Simulation summary

When Mg diffusion in the Σ9 symmetric tilt grain boundary of fcc Rh with (221) boundary plane and [1-10] tilt axis is calculated with r²SCAN (remark: this method missed its lab check), the relative stability of substitutional Mg (energy above the lowest-energy Mg state there) is 0.00 eV, the ΔE(Mg_Rh–V_Rh) vs. the lowest-energy Mg configuration there is 0.55 eV and the relative stability of the Mg interstitial/interstitialcy (energy above the lowest-energy Mg state there) is 1.85 eV.

When Mg diffusion along the Σ17 (410)[001] symmetric tilt grain boundary in fcc Cu is calculated with r²SCAN (remark: this method missed its lab check), the relative stability of substitutional Mg (energy above the lowest-energy Mg state there) is 0.00 eV, the ΔE(Mg_Cu–V_Cu) vs. the lowest-energy Mg configuration there is 0.45 eV and the relative stability of the Mg interstitial/interstitialcy (energy above the lowest-energy Mg state there) is 0.35 eV.